Calculated properties

With r²SCAN, we obtain for a (100) slab of orthorhombic Pt₂HfSi (platinum hafnium silicide) [Cmcm] (Pt₂HfSi termination above Pt₂HfSi) an E_vac − EF of 4.4 eV. With r²SCAN+rVV10, we obtain for a (100) slab of NaCl-type LaSb (LaSb termination above LaSb) an E_vac − EF of 3.9 eV. Calculations on a (010) slab of orthorhombic La₂YRhAl₃Si₂ [Amm2] (La termination above Si) with r²SCAN yield an E_vac − EF of 2.5 eV. Calculations on a (010) slab of orthorhombic Fe₅B₂ (iron boride) [Cmmm] (Fe termination above B) with r²SCAN yield an E_vac − EF of 4.3 eV. With r²SCAN, we obtain for the (100) surface of Ca5Pd2 [C2/c] (ending in Ca over Pd) an E_vac − EF of 2.6 eV. With r²SCAN, we obtain for a (112̄1) slab of hexagonal LiEu₄(CN₂)₃I₃ [P6₃/mmc] (N termination above C (out of LiC₃) and N) an E_vac − EF of 3.0 eV. Calculations on a (001) slab of Cr₄AlB₆ MAB phase (4 Cr termination above AlB₆) with r²SCAN yield an E_vac − EF of 4.4 eV. With r²SCAN, we obtain for the (100) surface of HoAl3 [Pm-3m] (ending in 2 Al over HoAl) an E_vac − EF of 4.4 eV. With r²SCAN, we obtain for a (101̄1) slab of rhombohedral CaAg₄Sb₂ (calcium silver antimonide) [R3̄m] (Ag termination above Ag) an E_vac − EF of 4.1 eV. Calculations on a (001) slab of orthorhombic La₂Al₃Ge₄ (lanthanum aluminum germanide) [Cmce] (Al termination above Ge) with r²SCAN yield an E_vac − EF of 4.0 eV. With r²SCAN, we obtain for a (010) slab of monoclinic Sr₃Pt₄Si₂ (strontium platinum silicide) [C2/m] (Sr₃Pt₄Si₂ termination above Sr₃Pt₄Si₂) an E_vac − EF of 3.4 eV. Calculations on the (100) surface of B2 YAu [Pm-3m] (ending in half a plane of Au over Y) with r²SCAN yield an E_vac − EF of 4.1 eV.